DFT results

| Compound | Symmetry | Method | Remark | Average altermagnetic splitting ⟨ΔE⟩ from HSE06 [eV] |
|---|---|---|---|---|
| Na₄CrO₅ | I4 | a test of r2SCAN+U's magnetic order (no splitting calculated) | not an altermagnet | 0.000 |
| V₂Mo₂O₁₁ | C2/m | a test of r2SCAN+U's magnetic order (no splitting calculated) | not an altermagnet | 0.000 |